ScNi2Sb2 (P4/nmm) / r2SCAN / principal component of the electric field gradient at the scandium site 1.27 ×10²¹ V/m² / Sc quadrupolar asymmetry parameter ηQ 0.00 / unsigned quadrupole coupling constant (QCC) of Sc 6.75 MHz / highest-frequency Sc NQR line 1.45 MHz
La2Pt3Ga6 (P-62m) / r2SCAN / hyperbolic bandwidth 0.00 eV / absorptive part ε2 of the interband dielectric function averaged from 800 to 2500 nm 50